At the HSE06 hybrid DFT level, a native phosphorus interstitial in zinc blende gallium(III) phosphide (N↑ − N↓ equivalent to 0 μB at q = +1 and 1 μB at q = 0, higher-lying local minimum at q = +1) (remark: such barriers missed their lab check, and real ones can be far lower) shows a classical capture barrier from the configuration-coordinate curves (hole capture at charge 0) of 0.07 eV and a Marcus capture barrier (hole capture at charge 0) of 0.04 eV.
At the HSE06 hybrid DFT level, substitutional phosphorus on the oxygen site in wurtzite zinc(II) oxide (spin-polarized, total moment 1 μB at charge state +2 and 0 μB at charge state +1) (remark: one charge is never the lowest (negative U); from an extrapolated curve; such barriers missed their lab check, and real ones can be far lower) shows a classical capture barrier from the configuration-coordinate curves (hole capture at charge +1) of 0.03 eV.
At the DD-r2SCAN level, the hydrogen-gallium pair (H_i–Ga_As) in ZB gallium(III) arsenide (spin-polarized, total moment 0 μB at charge state +1 and 1 μB at charge state 0) (remark: the spin is unsure; from an extrapolated curve; such barriers missed their lab check, and real ones can be far lower) shows a classical capture barrier from the configuration-coordinate curves (electron capture at charge +1) of 0.29 eV and a classical capture barrier from the configuration-coordinate curves (hole capture at charge 0) of 0.00 eV.
According to r2SCAN meta-GGA, the tungsten-hafnium pair (W_In–Hf_In) in IGZO (space group P2/m) (cations ordered, sites In with 6 O at a mean 2.19 Å and In with 6 O at a mean 2.19 Å, net moment 1 μB at charge +3 and 2 μB at charge +2, taken in its metastable configuration at charge +3) (remark: the pair isn't bound at some charges; such barriers missed their lab check, and real ones can be far lower) has a classical capture barrier from the configuration-coordinate curves (hole capture at charge +2) of 0.13 eV.
According to r2SCAN meta-GGA, the vacancy-germanium pair (V_Si–Ge_Si) in 4H-silicon carbide (space group P63mc) (hh configuration (hexagonal Si site + hexagonal Si site), total magnetic moment 3 μB for q = -1 and 2 μB for q = -2, metastable configuration for q = -2) (remark: the spin is unsure; the pair isn't bound at some charges; from an extrapolated curve; such barriers missed their lab check, and real ones can be far lower) has a classical capture barrier from the configuration-coordinate curves (electron capture at charge -1) of 0.07 eV.
According to DD-r2SCAN, interstitial H in BN (space group F-43m) (net spin 1 μB at charge 0 and 0 μB at charge -1, in a metastable form at charge 0) (remark: such barriers missed their lab check, and real ones can be far lower) has a classical capture barrier from the configuration-coordinate curves (electron capture at charge 0) of 1.29 eV, a Marcus capture barrier (electron capture at charge 0) of 0.12 eV and a Marcus capture barrier (hole capture at charge -1) of 1.06 eV.
According to r2SCAN meta-GGA, the copper-lanthanum pair (Cu_i–La_Hf) in monoclinic hafnia (space group P21/c) (N↑ − N↓ equivalent to 0 μB at q = 0 and 1 μB at q = -1, higher-lying local minimum at q = 0) (remark: one charge is never the lowest (negative U); from an extrapolated curve; such barriers missed their lab check, and real ones can be far lower) has a classical capture barrier from the configuration-coordinate curves (electron capture at charge 0) of 0.14 eV and a Marcus capture barrier (electron capture at charge 0) of 0.16 eV.
According to HISS, substitutional nitrogen on the oxygen site in θ-aluminum oxide (space group C2/m) (O site surrounded by 4 Al atoms averaging 1.93 Å away, m_tot(q = 0) = 1 μB, m_tot(q = -1) = 0 μB, q = 0 not in its ground-state configuration) (remark: from an extrapolated curve; such barriers missed their lab check, and real ones can be far lower) has a classical capture barrier from the configuration-coordinate curves (hole capture at charge -1) of 0.19 eV.